V_O with added H near the a-SiO2/a-InGaZnO4 interface (model 2), 6.6 Å from interface 1 on the amorphous InGaZnO4 side / TASK (remark: one site in one model; shallow levels aren't counted; the passivant doesn't stay bonded at the defect; includes a wider rearrangement of the stack; its depth differs with its charge) / most stable defect charge state with the Fermi energy at the amorphous InGaZnO4 valence-band edge: 3 e / stable charge state at the CBM of amorphous InGaZnO4: 1 e
O vacancy with added S near the amorphous Al2O3/amorphous InGaZnO4 interface, 2.0 Å from interface 1 on the amorphous Al2O3 side / r2SCAN (remark: one site in one model; shallow levels aren't counted) / most stable defect charge state with the Fermi energy at the amorphous InGaZnO4 valence-band edge: 2 e / stable charge state at the CBM of amorphous InGaZnO4: 0.00 e